Calculated properties

orthorhombic ZnSnN2 (space group Pna21) was studied in strained cells' stresses (r2SCAN), where its P-wave modulus M as provided to AMSET equals 245 GPa.